DFT results

## cubic La2O3, Pt interstitial
DD-RSH-CAM results
remark: this charge state isn't settled
shortest Pt–La bond length, q = -3: 2.69 angstrom
shortest Pt–La bond length, q = -4: 2.71 angstrom